{"formula": "Sn2BO3Br", "sg": "P321", "xc": "DFT (r2SCAN)", "electron band mass [mₑ]": 0.80}
{"formula": "ZrTiGe2Sb2", "sg": "P4mm", "xc": "DFT-PBEsol", "electronic DOS in a window of about ±0.2 eV centered on the Fermi energy [states/eV per atom]": 0.396, "VRH shear modulus G [GPa]": 86.03, "Hill Young's modulus E_H [GPa]": 204.8, "elastic stiffness constant C11 [GPa]": 197.7, "elastic stiffness constant C12 [GPa]": 70.71, "elastic stiffness constant C13 [GPa]": 57.81}
{"formula": "Al2SeSBr2", "sg": "P-1", "xc": "r2SCAN+D3(BJ)", "V/N [Å³/atom]": 27.2}
{"formula": "Ga2Se5", "sg": "I4/m", "xc": "PET-MAD-S 1.6+D3(BJ) (machine-learned potential)", "remark": "without LO-TO splitting", "highest optical phonon frequency at Γ [1/cm]": 288}
{"formula": "BiBeO3", "sg": "R3", "xc": "DFT-PBEsol", "remark": "without LO-TO splitting", "highest optical phonon frequency at Γ [1/cm]": 808}
{"formula": "PtPdNi2Si2", "sg": "P4mm", "case": "-1.6% uniaxial strain along [001]", "xc": "DFT (r2SCAN)", "room-temperature resistivity [micro-ohm cm]": 10.5}
{"formula": "InAl4P3Bi2", "sg": "R3m", "xc": "SCAN0", "calculated band gap E_g [eV]": 1.15}
{"formula": "Ca4SeTe3", "sg": "Cmmm", "case": "+1.5% uniaxial strain along [010]", "xc": "DFT (r2SCAN)", "remark": "without LO-TO splitting", "highest optical phonon frequency at Γ [1/cm]": 238}
{"formula": "S", "sg": "C2221", "case": "biaxially strained by +0.75% in the (001) plane", "xc": "DD-RSH-CAM", "calculated band gap E_g [eV]": 3.52, "experimental value": "unstrained S (Fddd): band gap = 2.6 eV (300 K)"}
{"formula": "PbSi3CGe3", "sg": "Amm2", "case": "+0.75% biaxial strain in the (010) plane", "xc": "hybrid DFT (HSE06)", "electronic DOS in a window of about ±0.2 eV centered on the Fermi energy [states/eV per atom]": 0.207, "E_strained − E_unstrained [meV/atom]": 0.760, "mean in-plane normal stress in the tension-positive convention [GPa]": 0.823}
{"formula": "NiB", "sg": "Pnma", "xc": "DFT (r2SCAN)", "electronic DOS in a window of about ±0.2 eV centered on the Fermi energy [states/eV per atom]": 0.377, "VRH shear modulus G [GPa]": 123.0, "Hill Young's modulus E_H [GPa]": 320.8, "energy per atom referenced to the Cmcm structure [meV/atom]": 6.53, "Poisson's ratio (Voigt–Reuss–Hill average)": 0.304, "longitudinal wave velocity of the polycrystalline aggregate [km/s]": 7.749}
{"formula": "Al2Te5", "sg": "I4/m", "case": "in the In2Te5 lattice", "xc": "hybrid DFT (HSE06)", "calculated minimum vertical band gap [eV]": 1.961}